We ran LAK on r²SCAN geometries on an O atom (bonded to 1 In, 1 Ga and 2 Zn at 1.87 to 2.47 Å) in amorphous In-Ga-Zn oxide (In:Ga:Zn = 1:3:6) (defect-free, quenched sample 1) (remark: such values missed their lab check; a learned potential made the glass; the sign means little, as η is near 1) and found that its ¹⁷O C_Q is 2.92 MHz.
We ran DD-r²SCAN on Ga on P's site in zinc-blende InP (F-43m) (net spin 2 μB at charge 0 and 1 μB at charge -1) (remark: the spin is unsure; the carrier changes its orbital on the way; such barriers missed their lab check, and real ones can be far lower) and found that its activation barrier for capture of an electron at charge 0, Marcus model is 0.18 eV and its Marcus-theory energy barrier to hole capture, initial charge -1 is 0.31 eV.
We ran rev-vdW-DF2 on AlHF* → AlH* + F* on the Al-terminated Al3Ta(110) surface (remark: this method puts whole depositions too far uphill) and found that its ΔE of reaction with adsorbates at infinite separation is 0.61 eV.
We ran rev-vdW-DF2 on Cr on Hf's site in free-standing monolayer 1T-HfS2 (remark: such values missed their lab check) and found that its transition level ε(+/−) measured from the VBM is -0.23 eV, its transition level ε(+/−) measured down from the CBM is 1.45 eV and its (+1/-1) charge transition level relative to the vacuum level is -6.75 eV.
When the reaction [C6H15O3Si]* + Hf(NMe2)4 → NMe2* + [C6H15O3Si]Hf(NMe2)3* (Hf(NMe2)4 = tetrakis(dimethylamido)hafnium) at a full inhibitor layer of trimethoxy(propyl)silane (bound by Si(nPr)(OMe)3 → SiC6H15O3* + ½ H2; 1.9 per nm²) on clean (0001) surface of ruthenium (in-plane cell area 1.57 nm², pressure of the gas 10 Pa) is calculated with transition-state theory on optB88-vdW//r²SCAN+rVV10 (remark: not checked against measurements; an unconfirmed saddle; with estimated vibrations), the log10 of the rate constant from the adsorbed state in s⁻¹ at 250 °C is -9.5.
When gaseous NbOBr (name: bromooxoniobium) is calculated with binary-encounter-Bethe (BEB) theory on Hartree-Fock orbitals with an ωB97M-V threshold (remark: not checked against measurements; Hartree-Fock's electronic state may differ from DFT's), the ⟨σ_ion v⟩ for Maxwellian electrons at kT_e = 2 eV is 4.6e-16 m³/s, the ⟨σ_ion v⟩ for Maxwellian electrons at kT_e = 3 eV is 3.2e-15 m³/s, the ⟨σ_ion v⟩ for Maxwellian electrons at kT_e = 5 eV is 1.8e-14 m³/s and the ⟨σ_ion v⟩ for Maxwellian electrons at kT_e = 10 eV is 8.2e-14 m³/s.
We ran ωB97M-V without VV10//ωB97X-D3(BJ) on gaseous Ta(NtBu)(NH2) (name: amido(tert-butylimido)tantalum) (remark: not checked against measurements) and found that its average static electronic dipole polarizability is 21.5 Å3.
When Rh5Ca2B4 (Fmmm) (r2SCAN-relaxed structure, a < b < c) is calculated with r²SCAN+SOC + Boltzmann transport with a constant mean free path (remark: not checked against measurements), the [ρ(B) − ρ(0)]/ρ(0) (orbital, B ⊥ J, mean of three axes, Bλ = 100 T nm) is 1.4 %, the [ρ(B) − ρ(0)]/ρ(0) (orbital, B ⊥ J, mean of three axes, Bλ = 1000 T nm) is 37 %, the orbital LMR at B × MFP = 100 T nm (mean of three axes) is 0.70 % and the orbital LMR at B × MFP = 1000 T nm (mean of three axes) is 17 %.
When the aqueous cleavage of the Sn-O bond of Sn(OH)3-OGa(OH)2(H2O) (a cluster model of an oxide of In, Ga, Zn or Sn, such as IGZO or ITO) by HF with H3O⁺ (3 additional explicit water molecules, 1 M preassociated etchant, incoming ligand binds to the metal first) is calculated with ωB97M-V/C-PCM//B3LYP-D4 (remark: this method missed its lab check; includes the metal's uptake of water; the metal may hold too few waters; forms with a further bridge, which can be much lower, were left out), the Gibbs free energy of the reactant complex relative to the separated reactants at 25 °C is -85.4 kJ mol⁻¹, the ΔG of TS1 for Sn-F bond formation at 25 °C with respect to the separate reactants is -59.6 kJ mol⁻¹, the ΔG(INT1) at 25 °C relative to separated reactants (scissile bond intact, incoming non-water ligand coordinated to the metal) is -132.9 kJ mol⁻¹, the relative free energy of the bond-intact second intermediate bearing a new non-aqua ligand on the metal (25 °C, sum of isolated reactants set to zero) is -63.8 kJ mol⁻¹, the Gibbs free energy change from the isolated reactants to transition state 3 (tin–oxygen bond scission) at 25 °C is -61.3 kJ mol⁻¹ and the relative free energy of the product complex (PC) at 25 °C, with the sum of the isolated reactants set to zero is -124.6 kJ mol⁻¹.
When a free-standing (101) film of 6 cation layers cut from rutile (P42/mnm) TiO2 (2×1 cell, with 2 NH3 taken up on each face per 50 Å² cell) is calculated with PBEsol on r²SCAN+rVV10 geometries (remark: not checked against measurements), the γ_surf (mean of both faces, relative to the crystal and free NH3 at 0 K) is 0.31 J/m2 and the integral adsorption energy per NH3, starting from the uncovered film (negative for exothermic uptake) is -1.282 eV.
When the reaction 2 P (top layer) → P2(g) + a dimer vacancy (desorption of a group V dimer) at the two atoms of one dimer (bare P and bare P) on clean GaAs(001) with the β2(2×4) reconstruction (first-layer dimer, supercell area 2.55 nm²) is calculated with HSE06-D3(BJ)//r²SCAN+rVV10 (remark: not checked against measurements), the reaction energy to the separated products is 3.52 eV.
We ran HSE06 on r²SCAN geometries on an O atom (bonded to 1 In, 1 Ga and 1 Zn; 2.77 Å from the defect) at an O vacancy (charge 0; the missing O was bonded to 2 In, 1 Ga and 1 Zn; nearest metals Zn at 1.5 Å, In at 1.9 Å, Ga at 2.5 Å, In at 2.6 Å and Zn at 3.1 Å) in amorphous In-Ga-Zn oxide (In:Ga:Zn = 2:1:2) (remark: such values missed their lab check; a learned potential made the glass) and found that its ¹⁷O C_Q is 5.17 MHz.
When nitrogen substituting for oxygen in amorphous gallium zinc oxide with Ga:Zn = 1:1 (fourfold O site in the pristine host, with Ga at 1.89 Å and Zn at 1.94, 1.97 and 2.05 Å) is calculated with r²SCAN (remark: a learned potential made the glass; not checked against measurements, and a related check on crystals missed; the RPA puts such levels lower in energy; one site in one model), the transition level ε(+/−) measured down from the CBM is 1.28 eV.
We ran ωB97X-D3(BJ) on the gas-phase protolysis RhCl(CO)2 + HI → RhI(CO)2 + HCl and found that its reaction entropy ΔS_r (298 K, 1 bar) is -3.3 J/(mol K) and its ΔZPE of reaction is 2.0 kJ mol⁻¹.
We ran r²SCAN+rVV10 on the reaction Ga(CH3)2* → GaCH3* + CH3* (decomposition of an adsorbed fragment; the group's CH3 moves to a surface Si atom that is three or more bonds from its site, and its Ga atom bonds to a surface Si atom that is two bonds from its site) at the two atoms of one dimer (Si-Ga(CH3)2 and Si-CH3) on Si(001)-(2×1) with no spectator adsorbates around the reaction site (A = 2.36 nm² per surface cell) and found that its zero-point energy correction to the activation energy is -0.01 eV.
When the reaction O-H* + Mo(cht)(CO)3 → O-Mo(CO)3(cht·H)* (Mo(cht)(CO)3 = tricarbonyl(cycloheptatriene)molybdenum) on SiOCH model surface of methylated a-SiO2 (2.8 Si-CH3/nm², 1.4 OH/nm²) (in-plane cell area 1.45 nm², pressure of the gas 10 Pa) is calculated with transition-state theory on HSE06-D3(BJ)//r²SCAN+rVV10 (remark: r2SCAN+rVV10 missed its lab check on sticking probabilities; a lower path may exist; a structure isn't fully relaxed; one patch of a glass that a learned potential made; the product can fall back, so it assumes a further step that takes 1 s; the slab may have a lower form), the log10(r_net / s⁻¹) per site at 150 °C, competing reactions neglected is -8.6, the log10(r_net / s⁻¹) per site at 250 °C, competing reactions neglected is -9.8, the log10(r_net / s⁻¹) per site at 350 °C, competing reactions neglected is -10.6 and the log10(r_net / s⁻¹) per site at 450 °C, competing reactions neglected is -11.2.